{"formula": "monoclinic HfO2", "sg": "P21/c", "case": "Cu on Hf's site, net spin 2 μB at charge -1 and 1 μB at charge -2, in a metastable form at charge -2", "xc": "HISS + one-dimensional multiphonon theory with HSE06 coupling", "remark": "the spin is unsure; the host also self-traps holes; from an extrapolated curve; other routes probably dominate; depends on where the coupling is taken; such values missed their lab check badly, and real capture can be far faster", "σ_p (direct multiphonon, 300 K, q = -2) [cm²]": 6.3e-16}
{"formula": "α-quartz SiO2", "sg": "P3221", "case": "interstitial Na, net spin 1 μB at charge 0 and 0 μB at charge -1, in a metastable form at charge 0", "xc": "DD-r2SCAN + one-dimensional multiphonon theory with HSE06 coupling", "remark": "one charge is never the lowest (negative U); near or past the s-wave limit, so it only shows fast capture; such values missed their lab check badly, and real capture can be far faster", "direct multiphonon electron capture cross-section at room temperature, charge state 0 [cm²]": 1.8e-14}